First-principles data

AgCuIn₂Te₄ (I4̄, No. 82), at 1 gigapascals / PET-OMat-S+D3(BJ) (machine-learned potential) / volume 30.9 Å³ per atom